Calculated properties

1. NaBiO2 [C2/c]: r2SCAN meta-GGA bulk modulus B0 47 GPa
2. Cu2InGaSe4 [I-4]: r2SCAN meta-GGA bulk modulus B0 65 GPa
3. PbPd3O6 [Cmmm]: r2SCAN meta-GGA bulk modulus B0 179 GPa
4. copper zinc gallium sulfide CuZn₂GaS₄ [I-42m, #121]: r2SCAN meta-GGA bulk modulus B0 82 GPa
5. half-Heusler FeTeTi: DFT (PBEsol) bulk modulus B0 162 GPa
6. yttrium aluminum nitride Y₃AlN₂ [P6₃/mmc, #194]: r2SCAN meta-GGA bulk modulus B0 109 GPa
7. BaP₂Si [C2/c, #15]: r2SCAN meta-GGA bulk modulus B0 58 GPa
8. ordered BaGe₀.₅Si₁.₅O₅ [P2₁, #4]: r2SCAN meta-GGA bulk modulus B0 55 GPa
9. SmCrB4 [Pbam]: r2SCAN meta-GGA bulk modulus B0 198 GPa
10. CaMg3GeN4 [Cm]: r2SCAN meta-GGA bulk modulus B0 120 GPa
11. Dy6TlSi2 [P-62m]: r2SCAN meta-GGA bulk modulus B0 67 GPa
12. Sc-Ni-Cu compound ScNiCu₂ [I4/mmm, #139]: r2SCAN meta-GGA bulk modulus B0 134 GPa
13. thallium yttrium oxide TlY₃O₆ [R-3, #148]: r2SCAN meta-GGA bulk modulus B0 144 GPa
14. NbO₆TeTl [Ima2, #46]: r2SCAN meta-GGA bulk modulus B0 107 GPa
15. CHfNZr [R3m, #160]: r2SCAN meta-GGA bulk modulus B0 255 GPa
16. As₂BaNi₂O₈ [R-3, #148]: r²SCAN+U bulk modulus B0 70 GPa
17. dysprosium cadmium telluride Dy₂CdTe₄ [Fd-3m, #227]: r²SCAN+rVV10 bulk modulus B0 47 GPa
18. Th-Ru-Al compound Th₃Ru₂Al₄ [P-6, #174]: r2SCAN meta-GGA bulk modulus B0 106 GPa
19. cesium zinc tin telluride Cs₂ZnSnTe₄ [I-42m, #121]: r²SCAN+rVV10 bulk modulus B0 20 GPa
20. Ta-W compound TaW₄ [I4/m, #87]: r2SCAN meta-GGA bulk modulus B0 296 GPa
21. Dy-Ga-Sn compound Dy₂GaSn [P2₁/m, #11]: r²SCAN+rVV10 bulk modulus B0 77 GPa
22. yttrium aluminum selenide Y₃AlSe₆ [Cmc2₁, #36]: r2SCAN meta-GGA bulk modulus B0 58 GPa
23. GeSe₂ [R-3m, #166]: r²SCAN+rVV10 bulk modulus B0 37 GPa
24. Ge₃La₂O₁₂Sr₃ [Ia-3d, #230]: r2SCAN meta-GGA bulk modulus B0 99 GPa
25. zirconium tin selenide ZrSnSe₄ [Imm2, #44]: r2SCAN meta-GGA bulk modulus B0 21 GPa
26. strontium magnesium germanide Sr₂MgGe₃ [Pnma, #62]: r2SCAN meta-GGA bulk modulus B0 40 GPa
27. bismuth nickel oxide Bi₂NiO₆ [P4₂/mnm, #136]: r²SCAN+U bulk modulus B0 154 GPa
28. manganese indium germanide Mn₂In₂Ge [P-3m1, #164]: r2SCAN meta-GGA bulk modulus B0 61 GPa
29. D019 Ir₃W: r2SCAN meta-GGA bulk modulus B0 382 GPa
30. K₂O₃Te [P-3, #147]: r2SCAN meta-GGA bulk modulus B0 27 GPa
31. La₅SSb₄ [I4/m, #87]: r²SCAN+rVV10 bulk modulus B0 61 GPa
32. AsIn₃S₆ [P-1, #2]: r²SCAN+rVV10 bulk modulus B0 42 GPa